Computed values

Ba2CaLa3Ge3Sn3 (C2) | AM05 (remark: doubtful: it includes the strain energy of another functional's geometry) | CaLaGeSn–BaLaGeSn mixing energy (Amm2 endmembers as reference) 12.32 meV/atom